{"compound": "reactant-side complex (gas-phase ligand exchange, AlH(C2H5)(CH3) + Zn(C2H5)2 → AlH(C2H5)2 + Zn(C2H5)(CH3))", "system": "singlet", "method": "ωB97X-D3(BJ)", "entropy with respect to the infinitely separated reactants (298 K, 1 bar) [J/(mol K)]": -196.0, "Al–Zn bond length (additional bond between the reactants) [Å]": 2.52, "Mayer bond order of the additional Al–Zn bond between the two reactants": 0.20, "H–Zn bond length (additional bond between the reactants) [Å]": 1.67, "Mayer bond order of the additional H–Zn bond between the two reactants": 0.64, "sum of Hirshfeld atomic charges Σq over the fragment from reactant 1 [e]": -0.12}
{"compound": "reactant-side complex (gas-phase ligand exchange, BHCl2 + AlH3 → BH2Cl + AlH2Cl)", "system": "singlet", "method": "ωB97X-D3(BJ)", "entropy with respect to the infinitely separated reactants (298 K, 1 bar) [J/(mol K)]": -150.6, "B–Al bond length (additional bond between the reactants) [Å]": 2.20, "Mayer bond order of the additional B–Al bond between the two reactants": 0.38, "H–Al bond length (additional bond between the reactants) [Å]": 1.75, "Mayer bond order of the additional H–Al bond between the two reactants": 0.42, "sum of Hirshfeld atomic charges Σq over the fragment from reactant 1 [e]": -0.21}
{"compound": "encounter complex of Pt(CH3)2(CO)2 and SiCl2 preceding the gas-phase insertion that yields Pt(SiCl2CH3)(CH3)(CO)2", "system": "singlet", "method": "ωB97X-D3(BJ)", "entropy with respect to the infinitely separated reactants (298 K, 1 bar) [J/(mol K)]": -169.6, "sum of Hirshfeld atomic charges Σq over the fragment from reactant 1 [e]": 0.25}
{"compound": "reactant-side complex (gas-phase ligand exchange, Ta(CH3)3Cl2 + GeH4 → TaH(CH3)2Cl2 + GeH3CH3)", "system": "singlet", "method": "ωB97X-D3(BJ)", "entropy with respect to the infinitely separated reactants (298 K, 1 bar) [J/(mol K)]": -112.7, "sum of Hirshfeld atomic charges Σq over the fragment from reactant 1 [e]": 0.00}